Computed values

SiH2CH3 adsorbed on Ru/Si-terminated CsCl-type RuSi(110) precovered with 2.1 tmm per nm², 0.97 nm² cell, tmm: trimethylenemethane | rev-vdW-DF2 | d_min(Si–Ru), adsorbate Si to surface Ru: 2.40 Å | shortest Si(adsorbate)–Si(surface) bond length: 2.85 Å | d_min(H–Ru), adsorbate H to surface Ru: 1.72 Å | maximum C-H bond length within the adsorbate: 1.10 Å | C-Si bond length of the adsorbed species: 1.89 Å | maximum Si-H bond length within the adsorbate: 1.76 Å